Task: estimate the GGA-PBEsol result for AlNi₆Mg₅ (Immm) (fixed Mg₅Pt₆Al cell).
Answer: bulk modulus B0 55 GPa